Calculated properties

formula & system & method & remark & result \\
\hline
low-density amorphous structure of InGaZnO$_4$ at 5.53 grams per cubic centimetre & In atom (bonded to 5 O; to 6 O without the defect; 2.38 Å from the defect) at an O vacancy (charge +2; the missing O was bonded to 2 In and 1 Zn; nearest metals In at 2.2 Å, In at 2.4 Å, Zn at 2.6 Å, Zn at 3.7 Å and Zn at 3.7 Å) & HSE06 on r²SCAN geometries & such values missed their lab check, which had only other elements; a learned potential made the glass & ¹¹⁵In quadrupolar coupling constant C_Q -259 MHz \\
In-Ga-Zn oxide (amorphous, 2:1:1 metal atomic ratio) & In atom (bonded to 5 O; 3.80 Å from the defect) at an O vacancy holding one H (charge -1; as H on metal; the missing O was bonded to 2 In and 1 Ga; nearest metals In at 1.9 Å, Ga at 2.1 Å, In at 2.3 Å, Zn at 2.7 Å and Zn at 3.2 Å) & HSE06 on r²SCAN geometries & such values missed their lab check, which had only other elements; a learned potential made the glass; it may ionize in a larger cell; metals trap two of the electrons, and in HSE06 such forms are almost never as stable as charge +1 & ¹¹⁵In quadrupolar coupling constant C_Q -317 MHz \\
In-Ga-Zn oxide (amorphous, 10:1:1 metal atomic ratio) & In atom (bonded to 5 O; 3.81 Å from the defect) at an O vacancy holding one H (charge +1; as H on metal; the missing O was bonded to 3 In; nearest metals In at 2.1 Å, In at 2.2 Å, In at 2.3 Å, In at 3.5 Å and In at 3.8 Å) & LAK on r²SCAN geometries & such values missed their lab check, which had only other elements; a learned potential made the glass & ¹¹⁵In quadrupolar coupling constant C_Q 207 MHz \\
amorphous ternary oxide containing indium and gallium in a mole ratio of 3 to 1 & In atom (bonded to 5 O; 2.59 Å from the defect) at interstitial H (charge +1; as a hydroxyl; nearest metals In at 2.6 Å, In at 2.6 Å, Ga at 2.8 Å, In at 2.8 Å and In at 3.2 Å) & HSE06 on r²SCAN geometries & such values missed their lab check, which had only other elements; a learned potential made the glass; includes a lasting rearrangement of the glass & ¹¹⁵In quadrupolar coupling constant C_Q -118 MHz \\
In-Ga-Zn oxide (amorphous, 1:3:6 metal atomic ratio) & In atom (bonded to 5 O; to 6 O without the defect; 2.43 Å from the defect) at an O vacancy (charge +2; the missing O was bonded to 1 In and 3 Zn; nearest metals Zn at 2.2 Å, In at 2.4 Å, Zn at 2.8 Å, Ga at 3.0 Å and Zn at 3.0 Å) & HSE06 on r²SCAN geometries & such values missed their lab check, which had only other elements; a learned potential made the glass & ¹¹⁵In quadrupolar coupling constant C_Q 157 MHz \\
In$_2$O$_3$ in the amorphous phase & In atom (bonded to 6 O at 2.09 to 2.52 Å), defect-free, melt-quenched sample 2 & HSE06 on r²SCAN geometries & such values missed their lab check, which had only other elements; a learned potential made the glass & ¹¹⁵In quadrupolar coupling constant C_Q 339 MHz \\
In-Ga-Zn oxide (amorphous, 4:2:3 metal atomic ratio) & In atom (bonded to 6 O; 3.09 Å from the defect) at interstitial H (charge +1; as a hydroxyl; nearest metals Ga at 2.3 Å, Zn at 2.4 Å, Ga at 2.8 Å, In at 3.1 Å and Zn at 3.2 Å) & LAK on r²SCAN geometries & such values missed their lab check, which had only other elements; a learned potential made the glass & ¹¹⁵In quadrupolar coupling constant C_Q -143 MHz \\
In-Ga-Zn oxide (amorphous, 3:1:2 metal atomic ratio) & In atom (bonded to 5 O at 2.07 to 2.32 Å), defect-free, melt-quenched sample 3 & r2SCAN & such values missed their lab check, which had only other elements; a learned potential made the glass & ¹¹⁵In quadrupolar coupling constant C_Q -228 MHz; quadrupole asymmetry parameter η 0.25 \\
In-Ga-Zn oxide (amorphous, 5:1:3 metal atomic ratio) & In atom (with a share of the trapped electrons; neighbours O at 2.10, 2.23 and 2.26 Å; nearest metal Zn at 2.55 Å; 2.17 Å from the defect) at an O vacancy holding one H (charge -1; as H on metal; the missing O was bonded to 2 In, 1 Ga and 1 Zn; nearest metals Ga at 2.0 Å, In at 2.2 Å, In at 2.2 Å, Zn at 2.3 Å and In at 3.4 Å) & LAK on r²SCAN geometries & such values missed their lab check, which had only other elements; a learned potential made the glass; it may ionize in a larger cell; metals trap two of the electrons, and in HSE06 such forms are almost never as stable as charge +1 & ¹¹⁵In quadrupolar coupling constant C_Q -431 MHz; quadrupole asymmetry parameter η 0.39 \\
amorphous In-Zn oxide (In:Zn = 2:1) & In atom (neighbours O at 2.02, 2.05, 2.09 and 2.13 Å; nearest metal In at 3.22 Å; 2.42 Å from the defect) at an O vacancy (charge +2; the missing O was bonded to 3 In; nearest metals In at 2.2 Å, In at 2.4 Å, In at 2.6 Å, In at 3.2 Å and Zn at 3.3 Å) & HSE06 on r²SCAN geometries & such values missed their lab check, which had only other elements; a learned potential made the glass; the sign means little, as η is near 1 & ¹¹⁵In quadrupolar coupling constant C_Q 219 MHz; quadrupole asymmetry parameter η 0.99 \\